First-principles data

Task: estimate the SevenNet-0 (machine-learned potential) result for MgGeP2 (I-42d) (+2% biaxial strain in the (100) plane) (remark: without LO-TO splitting).
Answer: highest zone-center phonon 326 cm-1

Task: estimate the MACE-MPA-0 (machine-learned potential) result for PtNiGeSi (Pmn21).
Answer: shear modulus (Hill average) 54.06 GPa, Young's modulus (Hill average) 144.2 GPa, Poisson's ratio (Hill average) 0.334, longitudinal speed of sound in a polycrystal 4.640 km/s, transverse speed of sound in a polycrystal 2.318 km/s and elastic Debye temperature 316.6 K

Q: What does DFT-PBEsol give for MgGa2SeS2Te (P1)?
A: The hole mass (harmonic mean over directions) is 0.376 m_e, the shear modulus (Hill average) is 19.12 GPa, the Young's modulus (Hill average) is 48.94 GPa, the highest zone-centre vibration of the computed cell is 335.6 cm⁻¹, the energy of mixing from MgGa2Se3Te and MgGa2S3Te in the P1 structure is 0.725 meV/atom and the Poisson's ratio (Hill average) is 0.280.

Task: estimate the DFT-PBEsol result for alpha-SnS (Pnma) (+2% biaxial strain in the (100) plane, other dimensions held) (remark: doubtful: it relaxed to a cell whose proportions differ from the given one's by over 8%).
Answer: energy relative to the unstrained cell 5.656 meV/atom and mean in-plane stress, positive in tension 1.824 GPa